{"compound": "iridium", "space_group": "Fm-3m", "system": "adsorbed atomic N on the (111) surface, surface: vicinal (332) (unreconstructed), step: B (close-packed, triangular microfacet), terrace width: 12.5 Å, coverage: 1 N/8.1 Å of step, site: hcp at step, coordination: 1 Ir_edge + 2 Ir_terrace", "method": "PBEsol", "remark": "not checked against measurements; on a coarse k-mesh; may be a saddle", "relative energy (lowest-energy step site set to zero) [eV]": 0.57}